First-principles data

We ran PBEsol on a neutral Te-on-Pb antisite defect (site 2 of 2) in Pb₂TeO₅ (space group P1̄, no. 2) (32-atom cell, μ_i = μ_i(pure element)) and found that its defect formation energy is -0.14 eV.